First-principles data

Calculations on Al3Ga2YN6 [P3m1, No. 156] with PET-OMAD-S (machine-learned potential) yield a volume of 11.9 Å³ per atom. With PET-OMAD-S (machine-learned potential), we obtain for ordered Sn0.5Si4.5C [P3, No. 143] ((0001) plane strained biaxially by +1%) a volume of 17.3 Å³ per atom.